crystal, symmetry, theory, mixing enthalpy with respect to F4̄3m TiFeIrIn and F4̄3m TiFeCoIn [meV atom⁻¹]
tetragonal Ti₂Fe₂CoIrIn₂, P4̄m2, RPA@r²SCAN, 4.534